Relaxed structures from a DFT study of HBr adsorbed on β-Si3N4(0001) with 6.0 Cl and 6.0 NH per nm²

They can include metastable forms and reference structures, such as a clean host or a free molecule. Learned potentials proposed many of the starting structures, and made any amorphous part.

A slab (BrCl9H28N60Si45), relaxed in r2SCAN+rVV10 with the first 60 atoms held:
143
Lattice="13.1581 0 0 -6.5791 11.3953 0 0 0 26" pbc="T T F"
H 10.907 0.976 5
H 6.859 1.361 5
H 1.971 1.461 5
H 4.328 4.775 5
H 0.28 5.159 5
H 8.55 5.26 5
H -2.251 8.573 5
H 6.859 8.957 5
H 1.971 9.058 5
H 4.546 1.866 5.36
H -0.657 2.727 5.36
H 9.268 3.005 5.359
H -2.033 5.664 5.36
H 5.922 6.525 5.36
H 2.689 6.803 5.359
H 4.546 9.463 5.36
H -0.657 10.323 5.36
H -3.89 10.602 5.359
N 8.772 0 6.197
Si 10.487 0.212 6.197
Si 7.731 1.379 6.197
Si 1.52 2.207 6.197
N -0.203 2.392 6.197
N 4.609 2.426 6.197
N 8.752 2.779 6.197
N 2.193 3.798 6.197
Si 3.908 4.011 6.197
Si 1.152 5.177 6.197
Si 8.099 6.006 6.197
N -1.97 6.225 6.197
N 6.376 6.191 6.197
N 2.173 6.577 6.197
N -4.386 7.597 6.197
Si -2.672 7.809 6.197
Si 7.731 8.975 6.197
Si 1.52 9.804 6.197
N -0.203 9.989 6.197
N 4.609 10.023 6.197
N -4.406 10.375 6.197
N 4.386 0 7.649
N 10.985 1.02 7.649
N 1.97 1.372 7.649
N 6.782 1.406 7.649
Si 5.059 1.591 7.649
Si -1.152 2.42 7.649
Si 9.251 3.586 7.649
N -2.193 3.799 7.649
N 4.406 4.818 7.649
N 0.203 5.205 7.649
N 8.549 5.171 7.649
Si -1.52 5.389 7.649
Si 5.427 6.218 7.649
Si 2.672 7.384 7.649
N 4.386 7.597 7.649
N -2.173 8.617 7.649
N 1.97 8.969 7.649
N 6.782 9.003 7.649
Si 5.059 9.188 7.649
Si -1.152 10.017 7.649
Si -3.908 11.183 7.649
N 8.772 0 9.105
Si 10.488 0.206 9.099
Si 7.736 1.384 9.099
Si 1.513 2.209 9.099
N -0.214 2.388 9.098
N 4.618 2.419 9.098
N 8.755 2.79 9.098
N 2.193 3.798 9.104
Si 3.909 4.004 9.099
Si 1.156 5.182 9.099
Si 8.091 6.008 9.098
N -1.962 6.217 9.098
N 6.365 6.187 9.098
N 2.176 6.588 9.098
N -4.386 7.597 9.106
Si -2.669 7.802 9.098
Si 7.736 8.981 9.098
Si 1.513 9.806 9.099
N -0.215 9.985 9.098
N 4.618 10.016 9.098
N -4.404 10.387 9.098
N 8.563 5.182 10.55
N 6.785 8.985 10.55
N 4.386 0.001 10.648
N 10.969 1.025 10.551
N 1.983 1.384 10.55
N 6.786 1.39 10.551
Si 5.07 1.588 10.558
Si -1.159 2.412 10.558
Si 9.249 3.596 10.557
N -2.193 3.798 10.648
N 4.389 4.824 10.55
N 0.206 5.187 10.55
Si -1.51 5.385 10.557
Si 5.418 6.212 10.557
Si 2.668 7.395 10.558
N 4.385 7.597 10.648
N -2.191 8.623 10.55
N 1.982 8.98 10.551
Si 5.068 9.184 10.558
Si -1.16 10.01 10.558
Si -3.909 11.194 10.557
N -0.141 2.391 11.922
N 4.578 2.481 11.922
N 8.721 2.726 11.923
N 6.438 6.191 11.921
N -2.002 6.278 11.921
N 2.141 6.523 11.922
N -0.143 9.988 11.923
N 4.579 10.077 11.923
N -4.437 10.321 11.921
Si 10.465 0.22 11.994
Si 7.735 1.356 11.994
Si 1.538 2.222 11.994
Si 3.885 4.02 11.994
Si 1.155 5.154 11.994
Si 8.116 6.019 11.991
Si -2.693 7.817 11.991
Si 7.735 8.953 11.99
Si 1.537 9.819 11.994
N 8.772 0 12.059
N 2.193 3.798 12.06
N -4.386 7.597 12.065
H 4.581 1.955 12.787
H -0.598 2.653 12.786
H 9.186 2.982 12.784
H -1.993 5.754 12.787
H 5.978 6.443 12.787
H 2.596 6.788 12.787
H 4.562 9.544 12.784
H -0.597 10.264 12.785
H -3.987 10.591 12.786
Cl 10.965 1.101 13.796
Cl 2.049 1.347 13.796
Cl 6.723 1.35 13.796
Cl 4.387 4.899 13.796
Cl 0.142 5.148 13.796
Cl 8.622 5.148 13.797
Cl -2.192 8.692 13.798
Cl 2.049 8.945 13.796
Cl 6.726 8.951 13.797
H 8.703 7.65 15.524
Br 8.762 7.565 16.941

A slab (BrCl9H28N60Si45), relaxed in r2SCAN+rVV10 with the first 60 atoms held:
143
Lattice="13.1581 0 0 -6.5791 11.3953 0 0 0 26" pbc="T T F"
H 10.907 0.976 5
H 6.859 1.361 5
H 1.971 1.461 5
H 4.328 4.775 5
H 0.28 5.159 5
H 8.55 5.26 5
H -2.251 8.573 5
H 6.859 8.957 5
H 1.971 9.058 5
H 4.546 1.866 5.36
H -0.657 2.727 5.36
H 9.268 3.005 5.359
H -2.033 5.664 5.36
H 5.922 6.525 5.36
H 2.689 6.803 5.359
H 4.546 9.463 5.36
H -0.657 10.323 5.36
H -3.89 10.602 5.359
N 8.772 0 6.197
Si 10.487 0.212 6.197
Si 7.731 1.379 6.197
Si 1.52 2.207 6.197
N -0.203 2.392 6.197
N 4.609 2.426 6.197
N 8.752 2.779 6.197
N 2.193 3.798 6.197
Si 3.908 4.011 6.197
Si 1.152 5.177 6.197
Si 8.099 6.006 6.197
N -1.97 6.225 6.197
N 6.376 6.191 6.197
N 2.173 6.577 6.197
N -4.386 7.597 6.197
Si -2.672 7.809 6.197
Si 7.731 8.975 6.197
Si 1.52 9.804 6.197
N -0.203 9.989 6.197
N 4.609 10.023 6.197
N -4.406 10.375 6.197
N 4.386 0 7.649
N 10.985 1.02 7.649
N 1.97 1.372 7.649
N 6.782 1.406 7.649
Si 5.059 1.591 7.649
Si -1.152 2.42 7.649
Si 9.251 3.586 7.649
N -2.193 3.799 7.649
N 4.406 4.818 7.649
N 0.203 5.205 7.649
N 8.549 5.171 7.649
Si -1.52 5.389 7.649
Si 5.427 6.218 7.649
Si 2.672 7.384 7.649
N 4.386 7.597 7.649
N -2.173 8.617 7.649
N 1.97 8.969 7.649
N 6.782 9.003 7.649
Si 5.059 9.188 7.649
Si -1.152 10.017 7.649
Si -3.908 11.183 7.649
N 8.772 0 9.105
Si 10.488 0.205 9.098
Si 7.736 1.384 9.098
Si 1.512 2.209 9.098
N -0.214 2.389 9.097
N 4.617 2.418 9.098
N 8.755 2.79 9.097
N 2.193 3.799 9.105
Si 3.91 4.004 9.099
Si 1.157 5.183 9.098
Si 8.091 6.008 9.098
N -1.961 6.217 9.097
N 6.364 6.187 9.098
N 2.176 6.588 9.098
N -4.386 7.597 9.105
Si -2.67 7.803 9.098
Si 7.736 8.981 9.099
Si 1.512 9.806 9.099
N -0.215 9.985 9.098
N 4.618 10.015 9.098
N -4.404 10.387 9.098
N 4.386 -0.001 10.647
N 10.968 1.026 10.55
N 1.982 1.383 10.55
N 6.786 1.39 10.55
Si 5.07 1.586 10.557
Si -1.161 2.414 10.556
Si 9.248 3.597 10.557
N -2.194 3.799 10.645
N 4.39 4.823 10.552
N 0.207 5.188 10.551
N 8.561 5.182 10.551
Si -1.51 5.386 10.557
Si 5.419 6.211 10.558
Si 2.67 7.396 10.558
N 4.386 7.597 10.648
N -2.189 8.621 10.551
N 1.982 8.98 10.551
N 6.786 8.987 10.552
Si 5.07 9.185 10.558
Si -1.16 10.009 10.558
Si -3.91 11.193 10.558
N -0.143 2.395 11.92
N 4.577 2.477 11.922
N 8.723 2.725 11.921
N 6.437 6.189 11.923
N -2.002 6.277 11.922
N 2.144 6.523 11.923
N -0.142 9.99 11.923
N 4.579 10.078 11.922
N -4.435 10.322 11.924
Si 10.465 0.221 11.992
Si 7.736 1.357 11.992
Si 1.534 2.224 11.991
Si 3.885 4.016 11.992
Si 1.156 5.155 11.993
Si 8.116 6.021 11.993
Si -2.693 7.816 11.994
Si 7.736 8.953 11.994
Si 1.537 9.82 11.993
N 8.772 0.001 12.059
N 2.193 3.799 12.061
N -4.386 7.596 12.06
H 4.575 1.945 12.783
H -0.601 2.655 12.785
H 9.18 2.988 12.784
H -2.003 5.748 12.785
H 5.982 6.464 12.785
H 2.595 6.792 12.787
H 4.579 9.55 12.786
H -0.598 10.258 12.787
H -3.97 10.578 12.786
Cl 10.967 1.099 13.796
Cl 2.037 1.347 13.795
Cl 6.726 1.35 13.795
Cl 4.39 4.888 13.801
Cl 8.626 5.146 13.797
Cl 0.145 5.151 13.797
Cl -2.192 8.695 13.795
Cl 2.048 8.947 13.797
Cl 6.723 8.947 13.797
H 4.133 1.509 16.207
Br 4.339 0.133 16.49
